Calculated properties

compound  symmetry  case  functional  remark  result
Cu7 Ni5  C2/m, No. 12  Ag_Ni defect (next to 10 Cu and 2 Ni), site fraction 1/15  r2SCAN  -  density of states within about 0.4 eV of the Fermi level 1.008 states/eV per atom
Mg1 Pd4 Pt1  Cmmm, No. 65  (010)-oriented surface, film thickness 5.8 Å  r2SCAN+SOC  doubtful: it includes the strain energy of another functional's geometry  surface energy 1.67 J/m2
Cd1 S1 Te2 Zn2  P3m1, No. 156  -  mBEEF  -  mean electron mass 0.14 m_e
Al6 Ru5  C2/m, No. 12  Zn_Al defect (13-fold site), site fraction 1/18  PBEsol  -  density of states within about 0.4 eV of the Fermi level 0.771 states/eV per atom
Bi1 Hf2 Sb1 Ti2  I4mm, No. 107  (100)-oriented surface, film thickness 5.9 Å  r2SCAN+SOC  -  density of states within about 0.2 eV of the Fermi level 1.237 states/eV per atom
Al1 P3 Si1  Pnma, No. 62  (001)-oriented surface, film thickness 12.1 Å  HSE12s  -  ionization energy 5.51 eV
Pb5SnSe3Te3  Cm  neutral Sn-on-Te antisite (site 1 of 3), 36-atom cell  r2SCAN  -  mean outward shift of the defect site's first shell of neighbours -0.087 Å; largest shift of a host atom 0.174 Å
hexagonal Be3N2  -  (10-10)-oriented surface, film thickness 4.9 Å  r2SCAN+D3(BJ)-ATM  -  surface energy 2.00 J/m2
PtCu4  I4/mmm  -  PBEsol  without LO-TO splitting  top optical phonon 252 cm-1
O6 Os1 Ru1 Sr1  P312, No. 149  (11-20)-oriented surface, film thickness 5.3 Å  PBEsol  doubtful  largest spin moment on one atom 0.001 μB
Co2PtCu2  Immm  -  r2SCAN  -  volume 12.1 Å³/atom
ordered Sr0.8Ca0.2S  I4/mmm, No. 139  (100)-oriented surface, film thickness 8.4 Å  mBEEF  doubtful: it includes the strain energy of another functional's geometry  surface energy 0.86 J/m2
Pt2NiCu3  I41/amd  (001) surface, 22.0 Å film  HSE06  -  density of states within about 0.2 eV of the Fermi level 0.359 states/eV per atom
Al3 Cu2 Ru1  P4/mmm, No. 123  -  PBEsol  doubtful  density of states within about 0.4 eV of the Fermi level 0.235 states/eV per atom
C1 Sn2 Y4  I4/mmm, No. 139  Ga_Sn defect, site fraction 1/10  PBEsol  -  substitution energy 1.11 eV
Sn3 Ti5  P63/mcm, No. 193  Ta_Ti defect (15-fold site), site fraction 1/20  HSE03  -  density of states within about 0.4 eV of the Fermi level 0.630 states/eV per atom
Sc2MoO6  P42/mnm  -  HSE06  -  computed band gap 3.16 eV
Ir1 Ni1 O4  I41md, No. 109  (110)-oriented surface, film thickness 8.8 Å  PBEsol  -  density of states within about 0.2 eV of the Fermi level 0.745 states/eV per atom; spin polarisation near the Fermi level 1.55 %
ordered HfS0.5Te1.5  C2/m, No. 12  two-dimensional (2D) nanosheet, 3 layers thick  r2SCAN+D3(BJ)  -  cleavage energy 0.29 J/m2
Cl6 Er1 Na3  P21/c, No. 14  (010)-oriented surface, film thickness 3.6 Å  r2SCAN+SOC  -  electron affinity 6.01 eV
Mn1 Rh1 Si1  Pnma, No. 62  -  vdW-DF2  -  density of states within about 0.4 eV of the Fermi level 0.664 states/eV per atom; spin polarisation near the Fermi level -24.38 %; largest spin moment on one atom 3.014 μB
SrRhNiGa2  I-4m2  Cu substituting for Rh, 1 in 5  HSE06  -  density of states within about 0.4 eV of the Fermi level 0.356 states/eV per atom
Y2ZrRh3  P-3m1  (10-10) surface, 16.3 Å film  MS-B86bl  -  density of states within about 0.2 eV of the Fermi level 0.523 states/eV per atom
Ag1 Pd1 Y2  Fm-3m, No. 225  Pb_Ag defect, 25% Pb substitution  PBEsol  -  density of states within about 0.4 eV of the Fermi level 0.734 states/eV per atom
Mo3 Nb1 S2 Se6  P-6m2, No. 187  Te_Se defect (site 3 of 3), site fraction 1/18  PET-MAD-S 1.6 (machine-learned potential)  doubtful: it includes the strain energy of another functional's geometry  substitution energy 0.75 eV
Pt4Ag  C2/m  (001) surface, 6.0 Å film  PBEsol  -  surface energy 2.17 J/m2
Ir1 Ni1  R-3m, No. 166  (10-10)-oriented surface, film thickness 5.3 Å  vdW-DF  doubtful: it includes the strain energy of another functional's geometry  surface energy 2.62 J/m2
Fe4 Ga1 Zn1  C2/m, No. 12  (110)-oriented surface, film thickness 3.5 Å  HISS  doubtful: the result may have an error that comes from the set-up or the analysis  largest spin moment on one atom 3.064 μB
Al2 In1 P3  Cc, No. 9  (010)-oriented surface, film thickness 11.9 Å  WC  -  computed smallest direct gap 1.643 eV
Cd1 Cu1 P4 Si2  I-4, No. 82  -  HSE06  -  density of states within about 0.4 eV of the Fermi level 0.377 states/eV per atom
zinc-blende HgTe  -  Ni_Hg defect, site fraction 1/16  r2SCAN  -  net spin moment of the cell 1.961 μB; largest spin moment on one atom 1.057 μB
Au3 Co2 Fe2 Ni5  Cm, No. 8  -  PBEsol  -  mean distance from Ni to its 12 nearest neighbours 2.588 Å; mean distance from Au to its 12 nearest neighbours 2.624 Å